formula, space group, functional, electron-phonon coupling strength, experiment
Ti2CN, I41/amd, linear response in PBEsol, 0.39, -
Sn2AsSe, R-3m, linear response in PBEsol, 1.18, -
Mg2PdSi2, I41/amd, linear response in PBEsol, 0.61, -
lithium magnesium boride Li₂MgB₂, P6̄m2, linear response in r²SCAN, 0.45, -
zirconium osmium antimonide ZrOsSb, F4̄3m, linear response in PBEsol, 0.76, -
Zr4Ga3Ge, Pmm2, linear response in PBEsol, 0.26, -
famatinite-type Cu₃AsSe₄, -, linear response in PBEsol, 0.29, -
Li2PdBi, F-43m, linear response in r²SCAN, 0.57, -
niobium sulfide NbS, P6̄m2, linear response in PBEsol, 0.56, -
ZrAu₂Zn intermetallic, P4/mmm, linear response in PBEsol, 0.53, -
LaBN, Cmcm, linear response in PBEsol, 0.61, -
niobium carbide NbC, P6₃/mmc, linear response in PBEsol, 0.46, NbC (Fm-3m): electron–phonon coupling constant = 0.61
1T-PdSe₂, -, linear response in PBEsol, 0.41, -
LiZr₂TcIn₂ intermetallic, P4/mmm, linear response in PBEsol, 0.84, -
Na2AgPb, F-43m, linear response in PBEsol, 0.40, -
HfPtZn, Cmcm, linear response in PBEsol, 0.57, -